Calculated properties

DFT (r2SCAN) run on AgBiS2 (C2/c) finished: G = 13 GPa, Young's modulus of elasticity = 34 GPa